Crystal & Symmetry & Functional & Remark & Result \\
\hline
Mo$_{2}$Si$_{3}$C$_{5}$ & Imm2, #44 & PET-MAD-S 1.6 (machine-learned potential) & - & polycrystalline shear modulus in the Voigt-Reuss-Hill approximation 80.40 GPa; Young's modulus (Voigt–Reuss–Hill average) 212.3 GPa; Voigt-Reuss-Hill Poisson ratio ν$_{VRH}$ 0.320; polycrystalline longitudinal sound velocity 7.860 km/s; transverse sound velocity v$_{t}$ of the polycrystalline aggregate 4.042 km/s; Debye temperature from elastic wave velocities 599.7 K \\
K2Rb3AuO2Te & Pmm2 & HSE06 hybrid DFT & - & polycrystalline shear modulus in the Voigt-Reuss-Hill approximation 10.11 GPa; Young's modulus (Voigt–Reuss–Hill average) 26.29 GPa; mixing enthalpy with respect to P4/mmm K$_{5}$AuO$_{2}$Te and P4/mmm Rb$_{5}$AuO$_{2}$Te 7.817 meV atom⁻¹; Voigt-Reuss-Hill Poisson ratio ν$_{VRH}$ 0.300; polycrystalline longitudinal sound velocity 3.011 km/s; transverse sound velocity v$_{t}$ of the polycrystalline aggregate 1.610 km/s \\
ScZrS & P4/nmm, #129 & MACE-MPA-0 (machine-learned potential) & - & polycrystalline shear modulus in the Voigt-Reuss-Hill approximation 38.58 GPa; Young's modulus (Voigt–Reuss–Hill average) 100.6 GPa; C$_{11}$ 126.2 GPa; C$_{12}$ 80.27 GPa; C$_{13}$ 58.06 GPa; C$_{33}$ 126.5 GPa \\
AgFeRh$_{4}$AlGa & I-4m2, #119 & PET-OMat-S (machine-learned potential) & - & polycrystalline shear modulus in the Voigt-Reuss-Hill approximation 65.00 GPa; Young's modulus (Voigt–Reuss–Hill average) 174.3 GPa; maximum phonon frequency at Γ (simulation cell) 316.0 cm-1; mixing enthalpy with respect to P4/mmm AgFeRh$_{4}$Al$_{2}$ and P4/mmm AgFeRh$_{4}$Ga$_{2}$ -0.716 meV atom⁻¹; Voigt-Reuss-Hill Poisson ratio ν$_{VRH}$ 0.341; polycrystalline longitudinal sound velocity 5.240 km/s \\
Ag$_{5}$Cu$_{4}$ & R3, #146 & PET-MAD-S 1.6 (machine-learned potential) & - & polycrystalline shear modulus in the Voigt-Reuss-Hill approximation 40.12 GPa; Young's modulus (Voigt–Reuss–Hill average) 107.1 GPa; C$_{11}$ 173.9 GPa; C$_{12}$ 82.62 GPa; C$_{13}$ 69.84 GPa; C$_{33}$ 177.9 GPa \\
Sn3GeS6SeTe & Cm & PET-OMat-S (machine-learned potential) & - & polycrystalline shear modulus in the Voigt-Reuss-Hill approximation 23.13 GPa; Young's modulus (Voigt–Reuss–Hill average) 57.65 GPa; maximum phonon frequency at Γ (simulation cell) 299.3 cm-1; mixing enthalpy with respect to R3m Sn$_{4}$S$_{6}$SeTe and R3m Ge$_{4}$S$_{6}$SeTe 7.841 meV atom⁻¹; Voigt-Reuss-Hill Poisson ratio ν$_{VRH}$ 0.246; polycrystalline longitudinal sound velocity 3.864 km/s \\
Sc$_{3}$Zn$_{2}$Ga & P-3m1, #164 & PET-MAD-S 1.6 (machine-learned potential) & - & polycrystalline shear modulus in the Voigt-Reuss-Hill approximation 41.93 GPa; Young's modulus (Voigt–Reuss–Hill average) 105.8 GPa; C$_{11}$ 148.2 GPa; C$_{12}$ 47.74 GPa; C$_{13}$ 32.07 GPa; C$_{33}$ 147.9 GPa \\
Cu$_{2}$Mn$_{2}$Ga$_{2}$Se$_{5}$S & P1, #1 & PET-OMat-S (machine-learned potential) & not the ground state & polycrystalline shear modulus in the Voigt-Reuss-Hill approximation 21.66 GPa; Young's modulus (Voigt–Reuss–Hill average) 57.89 GPa; maximum phonon frequency at Γ (simulation cell) 321.7 cm-1; mixing enthalpy with respect to Cm CuMnGaS$_{3}$ and Cm CuMnGaSe$_{3}$ -0.173 meV atom⁻¹; Voigt-Reuss-Hill Poisson ratio ν$_{VRH}$ 0.336; polycrystalline longitudinal sound velocity 4.245 km/s \\
SnSi$_{5}$N$_{8}$ & Pm, #6 & MACE-MPA-0 (machine-learned potential) & - & polycrystalline shear modulus in the Voigt-Reuss-Hill approximation 86.79 GPa; Young's modulus (Voigt–Reuss–Hill average) 223.6 GPa; maximum phonon frequency at Γ (simulation cell) 999.8 cm-1; mixing enthalpy with respect to P63/m Si$_{3}$N$_{4}$ and P63/m Sn$_{3}$N$_{4}$ 78.82 meV atom⁻¹; Voigt-Reuss-Hill Poisson ratio ν$_{VRH}$ 0.288; empirically estimated Vickers hardness 13.11 GPa \\
Ba$_{3}$SrV$_{2}$O$_{8}$ & Amm2, #38 & PET-OMat-S (machine-learned potential) & - & polycrystalline shear modulus in the Voigt-Reuss-Hill approximation 51.29 GPa; Young's modulus (Voigt–Reuss–Hill average) 130.0 GPa; maximum phonon frequency at Γ (simulation cell) 759.0 cm-1; mixing enthalpy with respect to I4/mmm Sr$_{2}$VO$_{4}$ and I4/mmm Ba$_{2}$VO$_{4}$ 10.99 meV atom⁻¹; Voigt-Reuss-Hill Poisson ratio ν$_{VRH}$ 0.267; polycrystalline longitudinal sound velocity 5.356 km/s \\
Cd$_{5}$ZnS$_{4}$Se$_{2}$ & Pmm2, #25 & Stillinger-Weber (force field) & - & polycrystalline shear modulus in the Voigt-Reuss-Hill approximation 37.83 GPa; Young's modulus (Voigt–Reuss–Hill average) 94.37 GPa; Voigt-Reuss-Hill Poisson ratio ν$_{VRH}$ 0.247; polycrystalline longitudinal sound velocity 4.710 km/s; transverse sound velocity v$_{t}$ of the polycrystalline aggregate 2.729 km/s; Debye temperature from elastic wave velocities 308.9 K \\
Ir$_{4}$Pt$_{4}$Cu$_{3}$Ni$_{3}$ & P1, #1 & PET-OMat-S (machine-learned potential) & - & polycrystalline shear modulus in the Voigt-Reuss-Hill approximation 92.27 GPa; Young's modulus (Voigt–Reuss–Hill average) 243.3 GPa; maximum phonon frequency at Γ (simulation cell) 242.8 cm-1; mixing enthalpy with respect to C2/m Ir$_{2}$Pt$_{2}$Cu$_{3}$ and C2/m Ir$_{2}$Pt$_{2}$Ni$_{3}$ 5.159 meV atom⁻¹; Voigt-Reuss-Hill Poisson ratio ν$_{VRH}$ 0.319; polycrystalline longitudinal sound velocity 4.555 km/s \\
Bi$_{2}$S$_{2}$Se & Immm, #71 & DFT (PBEsol) & - & polycrystalline shear modulus in the Voigt-Reuss-Hill approximation 12.93 GPa; Young's modulus (Voigt–Reuss–Hill average) 34.96 GPa; Voigt-Reuss-Hill Poisson ratio ν$_{VRH}$ 0.352; polycrystalline longitudinal sound velocity 2.989 km/s; transverse sound velocity v$_{t}$ of the polycrystalline aggregate 1.428 km/s \\
Rb$_{2}$SrCr$_{2}$O$_{8}$ & R-3m, #166 & DFT (PBEsol) & - & polycrystalline shear modulus in the Voigt-Reuss-Hill approximation 14.96 GPa; Young's modulus (Voigt–Reuss–Hill average) 39.90 GPa; C$_{11}$ 54.98 GPa; C$_{12}$ 35.22 GPa; C$_{13}$ 25.88 GPa; C$_{33}$ 76.10 GPa \\
MnIr2Al4 & R-3m & MACE-MPA-0 (machine-learned potential) & - & polycrystalline shear modulus in the Voigt-Reuss-Hill approximation 74.47 GPa; Young's modulus (Voigt–Reuss–Hill average) 193.0 GPa; C$_{11}$ 280.3 GPa; C$_{12}$ 118.8 GPa; C$_{13}$ 82.58 GPa; C$_{33}$ 292.1 GPa \\
In$_{2}$GaPSb$_{2}$ & I-4m2, #119 & DFT (PBEsol) & - & polycrystalline shear modulus in the Voigt-Reuss-Hill approximation 26.20 GPa; Young's modulus (Voigt–Reuss–Hill average) 67.30 GPa; C$_{11}$ 91.36 GPa; C$_{12}$ 24.98 GPa; C$_{13}$ 39.84 GPa; C$_{33}$ 76.07 GPa \\